Computed values

When the silver magnesium oxide Ag2MgO3 (I-4m2) is calculated with r²SCAN, the spin polarisation of a current along its best direction is 0.0 %, the largest altermagnetic splitting is 0.00 eV and the mean altermagnetic splitting is 0.000 eV.

When MnPo4SnTl2 (I-42m) is calculated with r2SCAN+rVV10, the spin polarisation of a current along its best direction is 0.0 %, the largest altermagnetic splitting is 0.00 eV and the mean altermagnetic splitting is 0.000 eV.

When Co2FO4P (C2/m) is calculated with r2SCAN+U, the spin polarisation of a current along its best direction is 0.0 %, the largest altermagnetic splitting is 0.00 eV, the mean altermagnetic splitting is 0.000 eV and the lead of the best altermagnetic order over the best other is -4.1 meV per magnetic atom.

When FeTe (P42/mmc) is calculated with r²SCAN, the spin polarisation of a current along its best direction is 10 %, the largest altermagnetic splitting is 0.83 eV, the mean altermagnetic splitting is 0.260 eV and the lead of the best altermagnetic order over the best other is 72.0 meV per magnetic atom.

When VCl2 (Fd-3m) is calculated with r2SCAN+rVV10, the spin polarisation of a current along its best direction is 0.0 %, the largest altermagnetic splitting is 0.00 eV, the mean altermagnetic splitting is 0.000 eV and the lead of the best altermagnetic order over the best other is -1.1 meV per magnetic atom.

We ran r2SCAN+U+rVV10 on Na2TiCl4 (Pbam) and found that its spin polarisation of a current along its best direction is 0.0 %, its largest altermagnetic splitting is 0.00 eV, its mean altermagnetic splitting is 0.000 eV and its lead of the best altermagnetic order over the best other is -9.6 meV per magnetic atom.

When MnTaO3F (C2/m) is calculated with r2SCAN+U, the spin polarisation of a current along its best direction is 0.0 %, the largest altermagnetic splitting is 0.00 eV and the mean altermagnetic splitting is 0.000 eV.

We ran r2SCAN+U on cobalt(IV) fluoride (I4_1md) and found that its spin polarisation of a current along its best direction is 0.0 %, its largest altermagnetic splitting is 0.00 eV, its mean altermagnetic splitting is 0.000 eV and its lead of the best altermagnetic order over the best other is -1.7 meV per magnetic atom.

When the zirconium iron phosphide ZrFeP (Pnma) is calculated with r²SCAN, the spin polarisation of a current along its best direction is 5 %, the largest altermagnetic splitting is 0.36 eV, the mean altermagnetic splitting is 0.076 eV and the lead of the best altermagnetic order over the best other is 73.3 meV per magnetic atom.

We ran r²SCAN on the lithium ruthenium fluoride LiRuF4 (P2_1/c) and found that its spin polarisation of a current along its best direction is 0.0 %, its largest altermagnetic splitting is 0.00 eV, its mean altermagnetic splitting is 0.000 eV and its lead of the best altermagnetic order over the best other is -7.4 meV per magnetic atom.

When the potassium copper iron fluoride K3Cu3FeF12 (R-3) is calculated with r²SCAN, the spin polarisation of a current along its best direction is 0.0 %, the largest altermagnetic splitting is 0.00 eV, the mean altermagnetic splitting is 0.000 eV and the lead of the best altermagnetic order over the best other is -9.3 meV per magnetic atom.

We ran r2SCAN+U+rVV10 on chromium oxide bromide (Pmmn) and found that its spin polarisation of a current along its best direction is 0.0 %, its largest altermagnetic splitting is 0.00 eV and its mean altermagnetic splitting is 0.000 eV.

When the lithium cobalt aluminum oxide LiCo2AlO4 (Pmn2_1) is calculated with r2SCAN+U, the spin polarisation of a current along its best direction is 0.0 %, the largest altermagnetic splitting is 0.00 eV, the mean altermagnetic splitting is 0.000 eV and the lead of the best altermagnetic order over the best other is 0.0 meV per magnetic atom.

We ran r2SCAN+U+rVV10 on Br4I2Rb2W (I4/mmm) and found that its spin polarisation of a current along its best direction is 0.0 %, its largest altermagnetic splitting is 0.00 eV and its mean altermagnetic splitting is 0.000 eV.

We ran r²SCAN on CsAgCuF5 (C2/c) and found that its spin polarisation of a current along its best direction is 99 %, its largest altermagnetic splitting is 0.44 eV, its mean altermagnetic splitting is 0.108 eV and its lead of the best altermagnetic order over the best other is 0.0 meV per magnetic atom.

When orthorhombic perovskite copper(II) selenite is calculated with r²SCAN, the spin polarisation of a current along its best direction is 0.0 %, the largest altermagnetic splitting is 0.00 eV and the mean altermagnetic splitting is 0.000 eV.

When NiReO4 (P21/c) is calculated with r²SCAN, the spin polarisation of a current along its best direction is 0.0 %, the largest altermagnetic splitting is 0.00 eV, the mean altermagnetic splitting is 0.000 eV and the lead of the best altermagnetic order over the best other is -29.5 meV per magnetic atom.

We ran r2SCAN+U on Co2O3 (R-3c) and found that its spin polarisation of a current along its best direction is 0.0 %, its largest altermagnetic splitting is 0.00 eV and its mean altermagnetic splitting is 0.000 eV.

We ran r2SCAN+U on CO3V (R-3c) and found that its spin polarisation of a current along its best direction is 0.0 %, its largest altermagnetic splitting is 0.00 eV, its mean altermagnetic splitting is 0.000 eV and its lead of the best altermagnetic order over the best other is -6.3 meV per magnetic atom.

We ran r²SCAN on the strontium ruthenium fluoride SrRuF5 (C2/c) and found that its spin polarisation of a current along its best direction is 0.0 %, its largest altermagnetic splitting is 0.00 eV, its mean altermagnetic splitting is 0.000 eV and its lead of the best altermagnetic order over the best other is -121.4 meV per magnetic atom.

We ran r2SCAN+rVV10 on CrTiF5 (C2/c) and found that its spin polarisation of a current along its best direction is 0.0 %, its largest altermagnetic splitting is 0.00 eV, its mean altermagnetic splitting is 0.000 eV and its lead of the best altermagnetic order over the best other is -5.9 meV per magnetic atom.

We ran r²SCAN on Na3RuO4 (C2/m) and found that its spin polarisation of a current along its best direction is 0.0 %, its largest altermagnetic splitting is 0.00 eV and its mean altermagnetic splitting is 0.000 eV.

We ran r²SCAN on rubidium copper trichloride (Pnma) and found that its spin polarisation of a current along its best direction is 0.0 %, its largest altermagnetic splitting is 0.00 eV, its mean altermagnetic splitting is 0.000 eV and its lead of the best altermagnetic order over the best other is -1.6 meV per magnetic atom.

When the chromium niobium technetium oxide CrNbTcO6 (P4_2nm) is calculated with r2SCAN+U, the spin polarisation of a current along its best direction is 0.0 %, the largest altermagnetic splitting is 0.00 eV, the mean altermagnetic splitting is 0.000 eV and the lead of the best altermagnetic order over the best other is -4.5 meV per magnetic atom.